An O atom (neighbours In at 2.09 Å (which has 6 O), In at 2.12 Å (6 O), In at 2.16 Å (6 O)) in amorphous In-Ga-O with In:Ga = 2:1 (defect-free, quenched sample 3, 1 eV broadening, energy scale calibrated to ZnO's measured peak) was studied in r²SCAN with a full core hole (remark: not checked against measurements; a learned potential made the glass), where its O K-edge XANES peak height (absolute cross section, peak 1 of 3) equals 1.18 Mb, its σ_peak (O K-edge, 2nd of 3 peaks) equals 0.69 Mb and its O K-edge XAS peak height (absolute cross section, 3rd of 3 peaks) equals 0.71 Mb.
Within r²SCAN, a Zn atom (bonded to 4 O; 3.62 Å from the defect) at interstitial H (charge -1; as a hydroxyl; nearest metals Zn at 2.5 Å, Zn at 2.5 Å, Zn at 2.6 Å, Zn at 2.7 Å and In at 2.9 Å) in amorphous In-Zn-O with In:Zn = 1:5 (remark: such values missed their lab check; a learned potential made the glass; it may ionize in a larger cell; metals trap two of the electrons, and in HSE06 such forms are almost never as stable as charge +1; includes a lasting rearrangement of the glass) is found to have a zinc-67 quadrupolar coupling C_Q of 24.2 MHz and an asymmetry η_Q of the quadrupole coupling tensor of 0.23.
Germanium substituting for hafnium in hafnium silicate (HfSiO4) (I41/amd) (net spin 1 μB at charge +1 and 0 μB at charge 0) was studied in HISS, where its mass-weighted displacement ΔQ between charge states +1 and 0 equals 2.80 amu^½ Å and its peak atomic displacement for the +1/0 charge-state pair equals 0.16 Å.
the decomposition of adsorbed Ir(cyclo[C(CH2CH2)CHCHCHCH])(1,5-cyclooctadiene) to adsorbed Ir(1,5-cyclooctadiene) and adsorbed cyclo[C(CH2CH2)CHCHCHCH] on the (100) surface of iridium (cod: 1,5-cyclooctadiene) was studied in RPBE//rev-vdW-DF2 (remark: this method puts whole depositions too far uphill; an adsorbate's ring lies on the surface, and has nearly left its metal), where its ΔE_r (each adsorbed species calculated separately) equals -1.59 eV.
Within HSE, a complex of phosphorus substituting for nitrogen and manganese substituting for gallium in wurtzite gallium nitride (charge 0, spin 2, about C3v symmetry, nucleus: Mn with 3 N at 1.99 Å and 1 P at 2.24 Å, part of the defect and with the most spin) (remark: transition-metal guests' couplings missed their lab check; the orbital term is left out, and may be large) is found to have a ⁵⁵Mn A-tensor principal component (smallest in magnitude) of -58.5 MHz, an intermediate-magnitude principal value of the ⁵⁵Mn hyperfine tensor of -58.5 MHz, a ⁵⁵Mn principal hyperfine coupling constant (largest in magnitude) of -139 MHz and a core-polarization (CP) term of the ⁵⁵Mn isotropic HFCC of -241 MHz.
Within PBEsol on r²SCAN geometries, molybdenum diffusing by the vacancy mechanism in ScAl (Pm-3m) (starting from Mo on Sc's site and a vacancy of Sc, whose lowest pair has Mo moved to Al's site) (remark: not checked against measurements; the whole cell distorts, so it may depend on the cell's size; activation energies built on it missed their lab check) is found to have a barrier to long-range 3D migration of 1.90 eV and a highest saddle-point energy for solute jumps, relative to the most stable solute–vacancy pair of 2.06 eV.
Within ωB97M-V/SMD//B3LYP-D4, the aqueous cleavage of the Si-N bond of Si(CH3)(OH)2-NHSiH3 (a cluster model of SiCN) by HF2⁻ with NH4⁺ (3 further explicit waters, etchant at 1 mol/L, its parts already together, associative path) (remark: this method missed its lab check; ωB97M-V's Si-N barriers are far below those from measured etch rates) is found to have a largest free energy barrier at 25 °C measured from the reactants or any preceding minimum of 61.2 kJ/mol and a log10 k (Eyring, per bond, k in s⁻¹, 25 °C, 1 M preassociated etchant) of 2.1.
Within RPBE ΔSCF on r²SCAN+rVV10 geometries, an Al atom (in C4H10AlO; bonded to O and C, and to 3 Cu of the surface) of the adsorbed product of the step AlMe2(OiPr) → AlMe(OiPr)* + Me* on bare (111)-oriented copper surface (coverage 1.14 per nm²) (remark: its lab check passed, but had no case like this; its calibration, in a metal, may not carry over; the product may have lower forms) is found to have an Al 2p3/2 binding energy (referenced to the Fermi level, calibrated to one measured line) of 72.89 eV.